DFT results

PET-OMat-S (machine-learned potential) run on ordered GeSe1.5S0.5 in C2, #5 finished: bulk modulus = 16 GPa
SevenNet-l3i5 (machine-learned potential) run on PtCoOSe in R3m, #160 finished: bulk modulus = 88 GPa
DFT (PBE) run on AgCu5I6 in Pm finished: bulk modulus = 36 GPa
PET-MAD-S 1.6 (machine-learned potential) run on Al2InGa3AsN5 in P3 finished: bulk modulus = 158 GPa
EAM (force field) run on Fe2Co3Ni3 in P-4m2, #115 finished: bulk modulus = 160 GPa
DFT (PBEsol) run on ordered PtIn1.5Al0.5 in Cmmm, #65 finished: bulk modulus = 113 GPa
PET-OMAD-S (machine-learned potential) run on ordered Hf0.5Zr0.5N in Pmmn, #59 finished: bulk modulus = 236 GPa
PET-OMat-S (machine-learned potential) run on AlIn3Ga2Te4S4 in Pm, #6 finished: bulk modulus = 35 GPa
SevenNet-l3i5+D3(BJ) (machine-learned potential) run on BaSrSn2O4 in P21, #4 finished: bulk modulus = 44 GPa
MACE-MPA-0 (machine-learned potential) run on Re2SbS2 in P21/m, #11 finished: bulk modulus = 82 GPa
MACE-MPA-0 (machine-learned potential) run on Ta12GaGe3 in Fm-3, #202 finished: bulk modulus = 177 GPa
MACE-MPA-0 (machine-learned potential) run on HfGe3Si4O16 in P1 finished: bulk modulus = 27 GPa
DFT (PBEsol) run on Bi2O2Se in Fmmm, #69 finished: bulk modulus = 87 GPa
SevenNet-0 (machine-learned potential) run on GeSn2SiO8 in Pmmm, #47 finished: bulk modulus = 219 GPa
DFT (PBE) run on ordered Zn0.75Cd0.25O in Pm-3m, #221 finished: bulk modulus = 152 GPa
MACE-MPA-0 (machine-learned potential) run on Al3Ga2As3Sb2 in R3m, #160 finished: bulk modulus = 59 GPa
DFT (PBEsol) run on Na3Ba3BiP2 in P-6, #174 finished: bulk modulus = 32 GPa
PET-OMat-S (machine-learned potential) run on ordered AlP0.6As0.4 in Imm2, #44 finished: bulk modulus = 76 GPa
PET-OMat-S (machine-learned potential) run on Zr3CN in R-3 finished: bulk modulus = 177 GPa
SevenNet-l3i5 (machine-learned potential) run on HfZr2Ni3Al3 in Amm2, #38 finished: bulk modulus = 141 GPa
PET-OMat-S (machine-learned potential) run on ZrCo6Si4Ge2 in P3m1 finished: bulk modulus = 188 GPa
MEAM (force field) run on CrNi3 in P-6m2 finished: bulk modulus = 182 GPa
MACE-MPA-0 (machine-learned potential) run on CdMg2ZnO4 in Pm, #6 finished: bulk modulus = 101 GPa
optB88-vdW run on SnBiSbTe4 in R3m, #160 finished: bulk modulus = 31 GPa